Compound, Symmetry, System, Theory, Wire-grid extinction ratio at 278 nm [dB], Wire-grid transmittance at 278 nm [%]
NiTe2O5, Pnma, "gap: HSE06, wavelength: 278, period: 112, width: 34, height: 168", "Meep, on r2SCAN+U with the gap of HSE06", 11.0, 67